Computed values

When aniline adsorbed on SiO2(101) (α-cristobalite, 4.9 single SiOH/nm²) (1.63 nm² cell) is calculated with transition-state theory on ωB97M-V//r²SCAN+rVV10 (remark: not checked against measurements), the activation energy of non-dissociative desorption at 250 °C (Arrhenius) is 0.74 eV, the log10 of the molecular desorption rate constant in s⁻¹ at 150 °C is 8.5, the log10 of the molecular desorption rate constant in s⁻¹ at 250 °C is 10.2, the log10 of the molecular desorption rate constant in s⁻¹ at 350 °C is 11.4 and the log10 of the molecular desorption rate constant in s⁻¹ at 450 °C is 12.2.
We ran r²SCAN+rVV10 on vacant O site near the boundary between non-crystalline SiO2 and non-crystalline InGaZnO4 (model 2) (5.4 Å into the amorphous SiO2 from interface 1, total charge 0, reaction: Si-Si + H2S → Si-SH + H-Si) (remark: one path at one site in one model; an end point may not be fully relaxed; more than one step, with one saddle converged; not checked against measurements) and found that its ETS − EFS is 1.64 eV.
We ran ωB97M-V/SMD//B3LYP-D4 with 12 explicit outer waters on the [HfF4(OH)2]²⁻ anion in water (octahedral, singlet) and found that its Σq_IAO(outer H2O) is -0.46 e.
When an O atom (bonded to 1 In, 1 Ga and 1 Zn; 3.68 Å from the defect) at interstitial H (charge -1; as H on metal; nearest metals Zn at 1.7 Å, In at 2.2 Å, In at 2.2 Å, Ga at 2.9 Å and In at 3.3 Å) in underdense amorphous InGaZnO4 of density 4.75 g/cm³ is calculated with LAK on r²SCAN geometries (remark: such values missed their lab check; a learned potential made the glass; usually not the lowest form at this charge; includes a lasting rearrangement of the glass), the ¹⁷O C_Q is 5.19 MHz.
When the gas-phase dissociation TaEtCl⁺ (rearranged) → TaCl + C2H5⁺ is calculated with ωB97M-V//ωB97X-D3(BJ) (remark: not checked against measurements; a ground state's spin is unsure), the dissociation energy at 0 K is 4.13 eV.
We ran r2SCAN meta-GGA on near-interfacial V_O in a stack of nitrided SiO2 on the polar basal planes of 4H-SiC (3.9 Å into the amorphous SiO2 from interface 1, the Si face, (0001), of 4H-SiC against nitrided SiO2, at a site bonded to 2 Si, Fermi level at the VBM of 4H-SiC, against O2 molecules) (remark: one site in one model; not converged with the cell's size; not checked against measurements) and found that its E_f (q = +2) is 6.31 eV.
We ran r2SCAN meta-GGA on Sc4Ru7Ge6 (space group Im-3m) (r2SCAN structure) and found that its vF (Fermi-surface average) is 2.48 ×10⁵ m/s.
When a phosphorus-for-nitrogen substitution in β-silicon nitride (on the N site with 3 Si neighbours at a mean 1.74 Å, net spin 1 μB at charge +1 and 0 μB at charge 0, in a metastable form at charge +1) is calculated with DD-r²SCAN (remark: one charge is never the lowest (negative U); such values missed their lab check), the relaxation energy in charge state +1, from the equilibrium geometry of charge state 0 is 1.12 eV and the relaxation energy in charge state 0, from the equilibrium geometry of charge state +1 is 1.07 eV.
When wurtzite ZnO with 66.7% Mg on the cation sublattice ((0001) film at -2% biaxial strain, one quasi-random Mg32Zn16O48 cell) is calculated with DFT-LDA (remark: not checked against measurements), the electromechanical coupling coefficient k_t² is 11.4 %.
We ran HISS on the O-site Cl dopant in amorphous InGaZnO (In/Ga/Zn = 3/1/1) (remark: a learned potential made the glass; not checked against measurements) and found that its site-to-site spread (1σ) in the reaction energy of filling V_O from ½Cl2 (empty q = 0, filled q = +1, EF at the CBM) is 0.72 eV and its site-to-site spread (1σ) in the reaction energy of filling V_O from ½Cl2 (empty q = +2, filled q = +1, EF at the CBM) is 0.64 eV.
When polar orthorhombic (Pca21) ZrO2 with uncompensated vacancies on 3.12% of the O sites (stress-free, Zr32O62 cell) is calculated with r²SCAN+rVV10, the Zr effective coordination number is 6.5, the mean bond distance of Zr to its bonded neighbours is 2.144 angstrom, the O effective coordination number is 3.4 and the mean bond distance of O to its bonded neighbours is 2.143 angstrom.
When the gas-phase dissociative ionization e⁻ + InEt2 → InEt⁺ + C2H5 + 2 e⁻ is calculated with ωB97M-V//ωB97X-D3(BJ) (remark: not checked against measurements), the 0 K thermochemical threshold energy is 7.88 eV.